Computed values

Within r2SCAN meta-GGA, Ba2CaPt4In3 in P-4m2 is found to have a ΔHf of -0.8 eV atom⁻¹. PtPdBaAs2 in I4/mmm was studied in r2SCAN meta-GGA, where its ΔHf equals -0.9 eV atom⁻¹. ZnRaS2 in Cmcm was studied in r2SCAN+rVV10, where its ΔHf equals -1.6 eV atom⁻¹. Within r2SCAN meta-GGA, Pd2Ni5 in Ibam is found to have a ΔHf of 0.1 eV atom⁻¹. Within r2SCAN+rVV10, C21H14O5 in P-1 is found to have a ΔHf of -0.2 eV atom⁻¹. GaIn2Au4 in Cmcm was studied in r2SCAN meta-GGA, where its ΔHf equals -0.1 eV atom⁻¹. Within r2SCAN+rVV10, AuLa5Te4 in I4/m is found to have a ΔHf of -1.6 eV atom⁻¹. Within r2SCAN+rVV10, RbAsPo2 in R-3m is found to have a ΔHf of -0.3 eV atom⁻¹.